DFT (PBEsol) gives the loosely packed step along the [11-2] direction on the (111) facet of cobalt silicide (CoSi2) (fluorite structure, unreconstructed, terrace ending in a whole Si-Co-Si layer, one layer high, from the vicinal (153) surface with terraces 5.6 Å wide, third lowest-energy edge termination in PBEsol at midway chemical potentials, whose least coordinated atom is Co with 4 neighbours, with 1 fewer Si atom per period than the crystal and its terraces would have) (remark: the same calculation in r2SCAN+rVV10 missed its lab check) an E_step per period (μ halfway between the pure-element limits) of 2258 meV, a step energy per unit length at chemical potentials midway between the pure-element limits of 347.0 meV/Å, a step formation energy per period in the Co-rich limit (μ_Co of pure Co) of 1820 meV and a step formation energy per period in the Si-rich limit (μ_Si of pure Si) of 2696 meV.

r2SCAN+rVV10 on rescaled PBEsol geometries gives the {100}-microfaceted close-packed step (A step) on the (111) surface of cubic Rh (Fm-3m) (unreconstructed, one layer high, from the vicinal (112) surface with terraces 6.2 Å wide) (remark: this method missed its lab check) a step energy per repeat unit along the edge of 570 meV and a step line energy of 212.4 meV/Å.

RPBE on rescaled PBEsol geometries predicts that the close-packed A-type ledge, whose riser is a square microfacet, on the (111) face (nitrogen termination) of cubic titanium nitride (TiN) (Fm-3m) (unreconstructed, one layer high, from the vicinal (112) surface with terraces 6.9 Å wide, lowest-energy edge termination in PBEsol at midway chemical potentials, whose least coordinated atom is N with 3 neighbours, with 0.33 fewer N atoms per period than the crystal and its terraces would have) (remark: the same calculation in r2SCAN+rVV10 missed its lab check; the unreconstructed terrace may be unstable against steps) has an E_step per period (μ halfway between the pure-element limits) of -734 meV, a step energy per unit length at chemical potentials midway between the pure-element limits of -242.6 meV/Å, a step formation energy per period in the Ti-rich limit (μ_Ti of pure Ti) of -1246 meV and a step formation energy per period in the N-rich limit (μ_N of pure N) of -223 meV.

DFT (PBEsol) predicts that the A-B-A-B sequence of close-packed steps on the (0001)-oriented surface of hexagonal Ru (P63/mmc) (unreconstructed, one layer high, from the vicinal (01-14) surface with terraces 4.7 Å wide, mean of two alternating steps) (remark: the same calculation in r2SCAN+rVV10 missed its lab check) has a step energy per repeat unit along the edge of 638 meV and a step line energy of 237.5 meV/Å.

LDA on rescaled PBEsol geometries gives the open step along [11-2] on the (111) surface of Cu (Fm-3m) (unreconstructed, one layer high, from the vicinal (465) surface with terraces 12.6 Å wide) (remark: the same calculation in r2SCAN+rVV10 missed its lab check) a step energy per repeat unit along the edge of 647 meV and a step line energy of 149.9 meV/Å.

LDA on rescaled PBEsol geometries predicts that the {100}-microfaceted close-packed step (A step) on the (111) surface of nickel silicide (NiSi2) (fluorite structure, unreconstructed, terrace ending in a whole Si-Ni-Si layer, one layer high, from the vicinal (335) surface with terraces 12.1 Å wide, lowest-energy edge termination in PBEsol at midway chemical potentials, whose least coordinated atom is Si with 5 neighbours, stoichiometric) (remark: the same calculation in r2SCAN+rVV10 missed its lab check) has a step energy per repeat unit along the edge of 784 meV and a step line energy of 206.9 meV/Å.

r2SCAN+rVV10 on rescaled PBEsol geometries predicts that a step running parallel to [011] on Al-terminated (100) terraces of cubic intermetallic NiAl (Pm-3m) (unreconstructed, one layer high, from the vicinal (2 -1 1) surface with terraces 4.0 Å wide, lowest-energy edge termination in PBEsol at midway chemical potentials, whose least coordinated atom is Al with 6 neighbours, stoichiometric) (remark: this method missed its lab check) has a step energy per repeat unit along the edge of 521 meV and a step line energy of 129.0 meV/Å.

RPBE on rescaled PBEsol geometries gives the [1-10]-oriented step edge on the (110) face of cubic intermetallic RuAl (Pm-3m) (unreconstructed, one layer high, from the vicinal (5 5 -1) surface with terraces 14.9 Å wide, second lowest-energy edge termination in PBEsol at midway chemical potentials, whose least coordinated atom is Ru with 7 neighbours, with 0.5 fewer Al atoms per period than the crystal and its terraces would have) (remark: the same calculation in r2SCAN+rVV10 missed its lab check) an E_step per period (μ halfway between the pure-element limits) of 1417 meV, a step energy per unit length at chemical potentials midway between the pure-element limits of 331.7 meV/Å, a step formation energy per period in the Ru-rich limit (μ_Ru of pure Ru) of 1102 meV and a step formation energy per period in the Al-rich limit (μ_Al of pure Al) of 1732 meV.